optB86b-vdW gives the (010) surface plane of lead monotelluride (PbTe) [P6_3/mmc] (15.5-Å-thick slab) (remark: doubtful: it includes the strain energy of another functional's geometry) a surface energy of 0.43 J m-2. SCAN gives ordered Ta0.75Nb0.25P [C2] (remark: doubtful: it includes the strain energy of another functional's geometry) an enthalpy of mixing ΔH_mix from the I41md end members NbP and TaP of -0.723 meV atom⁻¹. DFT-PBEsol gives a neutral missing zinc atom (site 4 of 6) in ordered Mg0.25Zn0.75O [P3m1] (48-atom simulation cell) an average nearest-neighbor outward relaxation at the defect site of 0.261 Å and a largest atomic shift in the host crystal of 0.320 Å. DFT (r2SCAN) predicts that the ordered W0.5Mo0.5Si2(001) surface [I4_1/amd] (11.7-Å-thick slab) has an electronic DOS in a window of about ±0.2 eV centered on the Fermi energy of 0.282 states/eV per atom. MACE-MPA-0 (machine-learned potential) predicts that Ti2Mo5 [C2/m] has a ΔHf of -0.12 eV/atom. DFT (r2SCAN) predicts that zinc-blende aluminum monophosphide has a low-frequency dielectric constant of 9.5. In experiments on AlP (F-43m), the static permittivity is 9.8 (zincblende, 298 K). DFT-PBEsol predicts that the Heusler FeCo2In(110) surface (4.2-Å-thick slab) has a magnetic moment of 1.37 μB/atom. DFT-PBEsol predicts that the SrCdF4(11-20) surface [R-3m] (4.0-Å-thick slab) has an E_vac − E_CBM of 2.72 eV. DFT-PBE gives the (110) surface of antifluorite Na2Se [Fm-3m] (19.4 Å film) an E_vac − E_CBM of 2.70 eV. DFT-PBE predicts that the Ag2CuSn(100) surface [Pmn2_1] (7.1-Å-thick slab) has an electronic DOS in a window of about ±0.2 eV centered on the Fermi energy of 0.324 states/eV per atom. WC predicts that ordered ZnS0.5Te0.5 [P3m1] has a bulk modulus B of 63 GPa. hybrid DFT (HSE06) predicts that ilmenite sodium metaniobate has a calculated E_gap of 5.61 eV. Experimentally, NaNbO3 (perovskite, Pbcm) has a band gap of 3.3 eV. DFT (LDA) predicts that the (110) surface of SnSi2 [I41/amd] (7.0 Å film) has a mean nearest-neighbour distance of 2.475 Å, a distance between the top and bottom atomic planes of the slab of 6.109 Å and a smallest interatomic separation of 2.379 Å. DFT-PBEsol predicts that the (100) surface of Pt2GeSi [Pmn21] (3.6 Å film) has a mean nearest-neighbour distance of 2.433 Å, a distance between the top and bottom atomic planes of the slab of 2.978 Å and a smallest interatomic separation of 2.396 Å. PET-MAD-S 1.6 (machine-learned potential) predicts that the (11-20) surface of InBSb2 [P3m1] (4.0 Å film) has a surface energy of 0.29 J m-2. PW91 gives Ga substituting for Al in Co2AlSi2 [P-3m1] (1 in 6) an electronic DOS in a window of about ±0.4 eV centered on the Fermi energy of 0.330 states/eV per atom.